Nd2Cu(SO4)2(TeO3)2 (P-1) by DFT (r2SCAN) (remark: 4f levels left out) → energy above hull (E_hull) 0.0 meV/atom, ρ_calc 5.01 g cm⁻³, total magnetic moment μ_tot excluding 4f electrons 0.00 μB per formula unit, spin-orbit-corrected formation energy per atom -1.959 eV per atom